Al(CH3)2Cl2 adsorbed on Al/Co-terminated CoAl(110) by rev-vdW-DF2 (remark: a bond is so stretched that an adsorbate may be little more than its pieces; a pose with a barely broken bond is lower; some starts fell apart, so it may be short-lived) → shortest bond from adsorbate Al to surface Co 2.59 Å, shortest bond from adsorbate Al to surface Al 2.94 Å, shortest bond from adsorbate Cl to surface Co 2.34 Å, shortest bond from adsorbate Cl to surface Al 2.47 Å, Al-C bond length within the adsorbate 1.98 Å